Calculated properties

the (101) tetragonal BaSr₂In₃ surface in P4/mmm (7.7 Å thin film) was studied in DFT (LDA), where its density of states within about 0.2 eV of the Fermi level equals 0.651 states/eV per atom. tetragonal Ta₃Ge₂ in P4/mbm was studied in PET-MAD-S 1.6 (machine-learned potential), where its volume equals 16 Å³/atom. Within LAK, rhombohedral RbCrSe₂ in R3̄m is found to have a computed widest gap near the Fermi level of 1.383 eV and a computed gap between filled and empty levels of 1.383 eV. A 2D sheet of tetragonal LiO₂Cl in P4₂/ncm (1L nanosheet) was studied in rev-vdW-DF2, where its electron affinity equals 2.1 eV. orthorhombic Cd₄LaZn in Pmma was studied in MS-B86bl, where its density of states within about 0.4 eV of the Fermi level equals 0.384 states/eV per atom. the (112̄0) rhombohedral caesium tribromide surface in R3̄m (12.8 Å thin film) was studied in HISS+SOC (remark: doubtful: it includes the strain energy of another functional's geometry), where its surface energy equals 0.1 J/m2. The neutral gallium vacancy (site 2 of 8) in monoclinic Ga₈As₇Sb in Pm (32-site supercell, all Δμ = 0 relative to the elemental phases) was studied in hybrid DFT (HSE06) (remark: doubtful: it includes the strain energy of another functional's geometry), where its formation energy equals 3.6 eV. Within DFT (r2SCAN), monoclinic YbHO₂ is found to have a mean distance from Yb to its 7 nearest neighbours of 2.280 Å. In2TiF6 in C2/m was studied in DFT-PBEsol, where its bulk modulus equals 16 GPa. The neutral yttrium vacancy (next to 3 S and 3 Se) in trigonal Y₃SeS₂ in P3̄m1 (supercell of 24 atoms) was studied in OFR2, where its density of states within about 0.4 eV of the Fermi level equals 0.384 states/eV per atom. A strontium atom occupying a lanthanum lattice site (3-fold site) in orthorhombic La₇Pt₂Te₂ in Imm2 (on 1 of 21 sublattice sites) was studied in DFT (r2SCAN), where its density of states within about 0.4 eV of the Fermi level equals 0.985 states/eV per atom. NbMo8 in I4/mmm was studied in PET-OMAD-S (machine-learned potential), where its formation energy equals 0.0 eV/atom. Within hybrid DFT (HSE06), the (100) surface of YPt2Si in Pnma (3.6 Å film) (remark: doubtful) is found to have a density of states within about 0.2 eV of the Fermi level of 0.509 states/eV per atom. The neutral bismuth vacancy in tetragonal HfZrBi in I4mm (27-site supercell, all Δμ = 0 relative to the elemental phases) was studied in DFT (r2SCAN), where its formation energy equals 3.2 eV. the (010) triclinic PdGaF₆ surface in P1̄ (7.5 Å thin film) was studied in DFT-PBEsol, where its surface energy equals 0.4 J/m2. The (111) surface of Mn3Rh in Pm-3m (6.2 Å film) was studied in DFT (r2SCAN) (remark: doubtful), where its work function equals 4.5 eV.